formula, system, theory, remark, result
bare W(110), "Hf(NO3)4 adsorbed on a full inhibitor layer of (dimethylamino)trimethylsilane (bound by SiMe3(NMe2) → SiC5H14N* + ½ H2; 2.0 per nm²), 1.48 nm² cell", transition-state theory on rev-vdW-DF2//r²SCAN+rVV10, "not checked against measurements; the adsorbed precursor is ionized, so this holds only at about one per cell; with estimated vibrations", "Arrhenius activation energy Ea,des for desorption of the intact molecule, T = 250 °C 0.94 eV; log10(k_des/s⁻¹) for molecular desorption at 150 °C 6.4; log10(k_des/s⁻¹) for molecular desorption at 250 °C 8.6; log10(k_des/s⁻¹) for molecular desorption at 350 °C 10.0"
clean (110) facet of Mo, "MoCl5 adsorbed on a full inhibitor layer of acetone (bound by acetone → C3H5O* + ½ H2; 4.6 per nm²), 1.54 nm² cell", transition-state theory on optB88-vdW//r²SCAN+rVV10, "not checked against measurements; each molecule is taken to wait as the bound ion; the adsorbed precursor is ionized, so this holds only at about one per cell; with estimated vibrations", "Arrhenius activation energy Ea,des for desorption of the intact molecule, T = 400 °C 1.53 eV; log10(k_des/s⁻¹) for molecular desorption at 250 °C 2.1; log10(k_des/s⁻¹) for molecular desorption at 400 °C 5.4; log10(k_des/s⁻¹) for molecular desorption at 550 °C 7.5"
a-SiO₂ (4.1 OH/nm²), "bis(ethylcyclopentadienyl)ruthenium adsorbed on a full inhibitor layer of butyl(dimethylamino)dimethylsilane (bound by SiMe2(nBu)(NMe2) + H* → SiC6H15* + C2H7N; 2.1 per nm²), less one molecule per cell,, 1.45 nm² cell", transition-state theory on optB88-vdW//r²SCAN+rVV10, not checked against measurements; one patch of a glass that a learned potential made; the slab has a lower form; with estimated vibrations, "Arrhenius activation energy Ea,des for desorption of the intact molecule, T = 250 °C 1.28 eV; log10(k_des/s⁻¹) for molecular desorption at 150 °C 2.9; log10(k_des/s⁻¹) for molecular desorption at 250 °C 5.9; log10(k_des/s⁻¹) for molecular desorption at 350 °C 7.8"
a-HfO₂ (6.7 OH/nm²), "iodoethane adsorbed, 1.19 nm² cell", transition-state theory on rev-vdW-DF2//r²SCAN+rVV10, not checked against measurements; one patch of a glass that a learned potential made, "Arrhenius activation energy Ea,des for desorption of the intact molecule, T = 250 °C 0.60 eV; log10(k_des/s⁻¹) for molecular desorption at 150 °C 9.1; log10(k_des/s⁻¹) for molecular desorption at 250 °C 10.5; log10(k_des/s⁻¹) for molecular desorption at 350 °C 11.4; log10(k_des/s⁻¹) for molecular desorption at 450 °C 12.0"